compound, symmetry, system, functional, remark, result
β-Si3N4(0001) with 6.0 NH2 and 6.0 NH per nm², -, "band of the Si-N stretch of NH2 bonded to Hf and Si (one mode per cell) at the reacting site before the step N-Hf(NH2)(NMe2)2* + NH3 → N-Hf(NH2)2(NMe2)* + HNMe2 (earlier: Hf(NMe2)4 binds at N-H and loses NMe2 as HNMe2, then NH3 replaces the grafted group's NMe2 with NH2, releasing HNMe2), 1.5 nm² cell", rev-vdW-DF2, -, average bond length for the stretching mode 1.772 Å
Al(Me-amd)(C2H5)2 adsorbed on Al/Ru-terminated RuAl(110), -, "Me-amd: N,N'-dimethylacetamidinate", detailed balance with unit sticking on optB88-vdW//rev-vdW-DF2, the same calculation in rev-vdW-DF2 missed its lab check on binding energies, log₁₀ of the desorption rate coefficient in s⁻¹ at 200 °C -2.4; log₁₀ of the desorption rate coefficient in s⁻¹ at 300 °C 1.8; log₁₀ of the desorption rate coefficient in s⁻¹ at 400 °C 4.8
WSi2, I4/mmm, "free-standing [100] nanowire (d = 2.04 nm), 78 atoms per repeat, as W26Si52", PBEsol on rescaled r2SCAN geometries, "functionals differ widely on its moments; its moments gain little, and may vanish with more k-points", density of states at the Fermi level 0.460 states/(eV atom)
Rh/Pd(111) (single adatom), -, -, PBEsol, -, "distance to the closest Pd atom at the transition state for the easiest surface hop 2.41 Å; height h at the TS of the most favorable hop, above the top atom of the clean surface 1.77 Å; Bader charge at the saddle point of the lowest-barrier hop 0.13 e; absolute value of the Hirshfeld-projected spin moment on the adatom, easiest-hop TS 1.22 Bohr magnetons"
ZrSiO4, I41/amd, "vacancy of O, charge +1, spin 1/2, about Cs symmetry, nucleus: O with 1 Si at 1.61 Å and 2 Zr at 2.15 to 2.30 Å, 1.61 Å from the atom with the most spin, mean of 2 alike", HSE06, this charge is never the stable one, ¹⁷O A_iso -29.3 MHz; anisotropic ¹⁷O hyperfine coupling constant b (A∥ = a + 2b) -9.06 MHz; ¹⁷O quadrupole coupling constant -3.08 MHz; electric field gradient asymmetry parameter 0.68; spin density integrated over the atom's Voronoi cell 0.053 electrons; PAW-sphere s spin population of the atom 0.004 electrons
α-Al2O3, R-3c, "C(Al)-Ca(Al), charge -1, spin 1/2, about C1 symmetry, nucleus: O with 1 C at 1.34 Å, 2 Al at 1.89 to 2.10 Å and 1 Ca at 2.11 Å, 1.34 Å from the atom with the most spin", r2SCAN on HSE06 geometries, in a test radical the isotropic part was over 25% off the all-electron value, ¹⁷O A_iso -46.8 MHz; anisotropic ¹⁷O hyperfine coupling constant b (A∥ = a + 2b) -13.7 MHz
"fluorinated monoclinic HfO2(001), with 7.6 bridging F per nm²", -, "C atom (in C6H15O3Si; bonded to 3 H and C; one of 3 alike) of reacted Si(OEt)4 (split into C6H15O3Si (on Hf and O) and C2H5O (on Hf)), coverage 0.95 per nm²", PBEsol ΔSCF on r2SCAN+rVV10 geometries, "not checked against measurements; one of several forms of this termination; the surface is metastable, as it has a lower form; other products may be lower", carbon 1s binding-energy shift relative to gas-phase Si(OC2H5)4 C bonded to 3 H and C 0.31 eV
a-Ga-Zn-O (cation ratio Ga:Zn = 5:1), -, "mean spectrum of 8 random O atoms, defect-free, quenched sample 7, 1 eV broadening, energy scale calibrated to ZnO's measured peak", r2SCAN with half a core hole, such values missed their lab check; a learned potential made the glass, O K-edge absorption threshold (taken at a cross-section of 0.25 Mb) 532.71 eV; centroid energy of the O K-edge absorption spectrum between 528 and 548 eV 539.52 eV; energy of the sole O K-edge XANES peak 538.4 eV
BN, F-43m, "C on B's site next to interstitial H, charge +1, spin 1/2, about C3v symmetry, nucleus: N with 4 B at 1.53 to 1.57 Å, 3.69 Å from the atom with the most spin, mean of 3 alike", DD-PBE0 on HSE06 geometries, -, isotropic ¹⁴N hfcc 3.32 MHz; dipolar hyperfine coupling T of ¹⁴N (A∥ = A_iso + 2T) 0.48 MHz; e²Qq/h (¹⁴N) 0.14 MHz; spin density integrated over the atom's Voronoi cell 0.007 electrons
adsorbate-free Ru(0001), -, "band of the C-C stretch of CH bonded to two C and two Ru (mixed with the Ru-C stretch of C bonded to two C and four Ru; bend of CH bonded to two C and two Ru; the lower in wavenumber of 2 such; one mode per cell) at the reacting site after the step RuCp2 → C10H9Ru* + H* (RuCp2 dissociates at a C-H bond of a ring), 1.0 nm² cell", r2SCAN+rVV10, such values missed their lab check in r2SCAN+rVV10; the product may have lower forms, ω_harm 940 cm⁻¹
"one Ti atom on free-standing monolayer 1H-MoS2 with one S vacancy in the upper face, at 2% biaxial tension", -, -, HSE06+rVV10 on r2SCAN+rVV10 geometries, the same calculation in r2SCAN+rVV10 missed its lab check, "binding energy at the most stable site, relative to the free atom (positive = bound) 5.28 eV; transition-state energy relative to the isolated atom, for passage through the sheet -1.79 eV; energy change from an adatom on the pristine sheet to the most stable site -2.73 eV; energy of the penetration transition state referenced to the adatom on the pristine sheet 0.76 eV"
Pt2Si, I4/mmm, -, PBEsol on rescaled r2SCAN geometries, not checked against measurements, bulk ballistic conductance per unit area along [1-1-1] at 300 K 0.813 ×10¹⁵ S/m²
a-Ga-Zn-O (cation ratio Ga:Zn = 1:1), -, "O atom (bonded to 1 Ga and 2 Zn; 2.85 Å from the defect) at an O vacancy holding two H (charge +2; as one H on metal and a hydroxyl; the missing O was bonded to 2 Ga and 1 Zn; nearest metals Ga at 1.7 Å, Ga at 1.9 Å, Zn at 2.3 Å, Zn at 2.7 Å and Ga at 3.4 Å)", HSE06 on r2SCAN geometries, such values missed their lab check; a learned potential made the glass, ¹⁷O quadrupolar coupling constant C_Q -4.42 MHz
polar orthorhombic (Pca21) HfO2 with Sr on 3.12% of the cation sites and W on 3.12% of the cation sites, -, "stress-free, one quasi-random Hf30SrWO64 cell, uniform polarization reversal through the tetragonal structure", LDA, the same calculation in r2SCAN+rVV10 missed its lab check; probably an upper bound; the tetragonal structure is distorted; real films switch at far lower fields, "E_c,int from the path's maximum slope, forward direction 17.9 MV/cm; intrinsic coercive field from the maximum slope of the switching path, backward 18.3 MV/cm"
H-saturated 4H-SiC(000-1) (one H on each topmost C) after 12.2 O/nm² of adsorption, -, "reaction 1/2 O2(g) → O(surface), 0.98 nm² cell", rev-vdW-DF2//r2SCAN+rVV10, "r2SCAN+rVV10 missed its lab check on metals; a rebuilt layer, which a real surface needn't reach; on the hexagonally stacked one of this polytype's two terraces", mean differential reaction energy over the range from zero to this coverage -3.13 eV; interval-averaged reaction energy (coverage from 6.1/nm² to the current coverage) -3.91 eV
elementary step SiH3CH3* → CH3* + SiH3* over the Si termination of NbSi2(10-12) in the presence of preadsorbed bromine (6.5 atoms/nm²), -, 1.53 nm² cell, r2SCAN+rVV10//rev-vdW-DF2, "the same calculation in rev-vdW-DF2 missed its lab check on clean surfaces' barriers; the surface itself rearranges; an adsorbed state may be short-lived; the layer rearranges into a higher form than its reference, and a lower one may exist", forward activation barrier from the adsorbed reactant 1.84 eV
bilayer of α-In2Se3-type Al2Te3 (fourfold side down) midway between AbBcA BcCaB and AbBcA CaAbC stacking, -, "sites lettered from the bottom, anions in capitals", optB86b-vdW, "not checked against measurements; rough, as the gap is nearly or fully closed; sensitive to the choice of valence shells", energy relative to AbBcA BcCaB stacking 25.26 meV per unit cell; distance from the top atomic plane of the lower layer to the bottom atomic plane of the upper layer 3.572 Å
diamond cubic Si, Fd-3m, "Zn(Si)-Fe(i), in its lowest form at each charge", DD-r2SCAN, -, "relaxation volume in charge state 0 6.3 Å³; formation energy sensitivity to equibiaxial tensile strain in the (001) plane for the defect with charge 0, ∂E_form/∂ε -50 meV/%; minimum ∂E_form/∂ε over orientations, uniaxial tension along [110] with lateral relaxation, charge state 0 -43 meV/%; maximum ∂E_form/∂ε over orientations, uniaxial tension along [110] with lateral relaxation, charge state 0 -3 meV/%"
B4 ZnO, -, "Ag(Zn)-V(Zn), charge -2, spin 1/2, about Cs symmetry, nucleus: O with 4 Zn at 1.95 to 1.98 Å, 4.75 Å from the atom with the most spin, mean of 2 alike", r2SCAN on HSE06 geometries, "rough, as it's sensitive to the k-mesh; in a test radical the isotropic part was over 25% off the all-electron value", ¹⁷O A_iso -2.48 MHz; anisotropic ¹⁷O hyperfine coupling constant b (A∥ = a + 2b) -1.79 MHz
AlP (F-43m) with a substitutional magnesium concentration of 1.5×10²¹ cm⁻³ (6.25% of the aluminum sublattice), -, "periodic array of neutral dopants, at the undoped r2SCAN lattice, no spin-orbit coupling", LAK on r2SCAN geometries, not checked against measurements, impurity potential seen by holes 0.16 eV from E_V at a crystal momentum transfer of 0.81 Å⁻¹ (rms matrix element × V_cell) 72 eV Å³
bare Mo(110), -, "ordered monolayer of the alcohol C10H5F17O (R-OH → RO* + ½ H2, R = 1H,1H,2H,2H-perfluorodecyl)", r2SCAN+rVV10 on rev-vdW-DF2 geometries, "not checked against measurements; a small difference, which magnifies errors", energy change per molecule added on taking the packing density from 2.38 to 2.86 per nm² (negative if energy is released) -3.0 eV; energy change per molecule added on taking the packing density from 2.86 to 3.58 per nm² (negative if energy is released) -2.7 eV
near-interface O vacancy in GeO2/Ge(001), -, "5.1 Å into the amorphous GeO2 from interface 2, total charge +1, reaction: among the atoms of Ge-H-Ge, a step that breaks Ge-H and forms O-H", HISS + transition-state theory with a kT/h prefactor, one path at one site in one model; a more direct path may be much lower; not checked against measurements, "log10(k_f/s⁻¹) with zero-point energy correction at 125 °C -22.7; log10(k_f/s⁻¹) with zero-point energy correction at 400 °C -7.9; log10 k_r (s⁻¹, ZPE-corrected, T = 125 °C) -16.5; log10 k_r (s⁻¹, ZPE-corrected, T = 400 °C) -4.2"
diffusive transport of oxygen along the Σ3[1-10](112) symmetric tilt GB in iridium (fcc), -, -, PBEsol, the same calculation in r2SCAN missed its lab check, "Q ∥ [1-10] (incl. any defect formation) 1.07 eV; Q ∥ [11-1] (incl. any defect formation) 1.89 eV; change in diffusion activation energy from bulk to boundary (direction of lowest activation energy) -1.58 eV; segregation-corrected activation energy difference, Q_gb + E_seg − Q_bulk (easiest direction) -2.45 eV"
regular O atom near the interface of amorphous SiO2 on rutile SnO2(101), -, "0.8 Å into the amorphous SiO2 from interface 1, total charge +1, reaction: O-H → H on another O, sought towards the channel's middle", HSE06 + transition-state theory with a kT/h prefactor, one path at one site in one model; a route with other bond changes is lower; not checked against measurements, "log10(k_f/s⁻¹) with zero-point energy correction at 125 °C -6.8; log10(k_f/s⁻¹) with zero-point energy correction at 400 °C 1.5; log10 k_r (s⁻¹, ZPE-corrected, T = 125 °C) 2.6; log10 k_r (s⁻¹, ZPE-corrected, T = 400 °C) 7.0"